Task: estimate the WC result for TaRh2Zn (100) (No. 139) (film thickness 8.1 Å).
Answer: work function Φ 4.38 eV

Task: estimate the DFT-PBEsol result for Ba2Ag (No. 62).
Answer: mean atomic volume 43.6 A^3/atom

Task: estimate the HISS result for a neutral selenium-site vacancy (VSe) (site 6 of 9) in HfPt4Se9Te (No. 156) (45-atom simulation cell).
Answer: D(E) averaged from about 0.4 eV below to about 0.4 eV above EF 0.149 states/eV per atom

Task: estimate the HISS+SOC result for the (010) surface of SrCuInSe3 (P21/m) (6.1 Å film).
Answer: ionization potential (IP) 5.21 eV

Q: What does WC give for Co4Ga (No. 87)?
A: The magnetic moment per atom is 1.02 μ_B/atom.

Task: estimate the DFT-r2SCAN result for TiIrO4 (100) (No. 31) (film thickness 9.2 Å).
Answer: D(E) averaged from about 0.2 eV below to about 0.2 eV above EF 0.457 states/eV per atom

Task: estimate the DFT-PBEsol result for bismuth-site germanium (GeBi) in Sc4C2Bi (No. 166) (site fraction 1/4).
Answer: D(E) averaged from about 0.4 eV below to about 0.4 eV above EF 0.568 states/eV per atom

Q: What does DFT-HSE06 give for SrLaAsS (No. 160)?
A: The unit-cell edge length a is 4.343 Å, the lattice parameter c is 21.20 Å, the mass density is 4.798 g/cc, the average nearest-neighbor distance ⟨dNN⟩ is 3.032 Å and the shortest interatomic contact is 2.986 Å.

Q: What does DFT-r2SCAN give for UCu2P2O10 (No. 12)?
A: The maximum site-projected spin moment is 0.701 μ_B.

Task: estimate the PET-OMat-S (machine-learned potential) result for a neutral Cu-on-Ni antisite (next to 2 Cu and 10 Ni) in Ni8Cu3 (C2/m) (33-atom cell, Ni-rich).
Answer: E_form -0.04 eV

Q: What does SevenNet-0 (machine-learned potential) give for Ba3CaO4 (Pm-3m)?
A: The longitudinal sound velocity vl (polycrystalline) is 4.688 km/s, the polycrystalline transverse sound velocity is 2.547 km/s and the Debye characteristic temperature from elastic data is 309.6 K.

Q: What does MACE-MPA-0+D3(BJ) (machine-learned potential) give for Mg2Al3GaTe8 (C2)?
A: The bulk elastic modulus is 36 GPa.

Q: What does DFT-PBEsol give for iron-site manganese (MnFe) in FeZn6 (No. 225) (site fraction 1/4)?
A: The substitutional energy is 0.05 eV.

Task: estimate the DFT-PBEsol result for CeRhPb (10-10) (No. 189) (film thickness 13.1 Å).
Answer: magnetic moment per atom 0.09 μ_B/atom

Q: What does DFT-PBEsol give for the (001) surface of SnSeTe (Pnma) (8.8 Å film)?
A: The calculated Eg is 0.00 eV.

Q: What does DFT-PBEsol give for the (110) surface of RhCu8 (I4/mmm) (5.4 Å film)?
A: The work function Φ is 4.70 eV.

Q: What does DFT-PBEsol give for Zr4CoNi (100) (No. 97) (film thickness 12.7 Å)?
A: The work function Φ is 3.09 eV.

Q: What does DFT-r2SCAN give for Cd2ZnSeTe2 (100) (No. 36) (film thickness 6.6 Å)?
A: The surface energy per unit area is 0.30 J m-2.

Task: estimate the DFT (LDA) result for Al substituting for Cu in B2 PdCu (Pm-3m) (1 in 16) (remark: doubtful: it includes the strain energy of another functional's geometry).
Answer: substitutional energy -2.94 eV

Task: estimate the HISS result for sodium-site silver (AgNa) (site 1 of 2) in Na2TlSbI6 (No. 146) (site fraction 1/8).
Answer: calculated largest spacing between adjacent energy levels near the Fermi level 2.662 eV and calculated E_gap (HOMO-LUMO) 2.662 eV

Task: estimate the DFT-r2SCAN result for Fe3Ge2 (10-11) (No. 166) (film thickness 12.5 Å).
Answer: D(E) averaged from about 0.2 eV below to about 0.2 eV above EF 0.520 states/eV per atom, spin polarisation near the Fermi level -15.71 % and maximum site-projected spin moment 2.886 μ_B

Task: estimate the DFT-HSE06 result for a neutral calcium antisite on the tungsten site (CaW) in Sr2CaWN4 (No. 31) (32-atom simulation cell) (remark: doubtful: two programs disagree under PBEsol).
Answer: maximum site-projected spin moment 0.837 μ_B

Task: estimate the rVV10 result for a neutral F interstitial in AsS (C2/m) (36-atom cell).
Answer: D(E) averaged from about 0.4 eV below to about 0.4 eV above EF 0.110 states/eV per atom

Q: What does rVV10 give for Al2BN3 (Amm2)?
A: The Γ-point frequency of the computational cell's topmost phonon branch is 1138 cm^-1.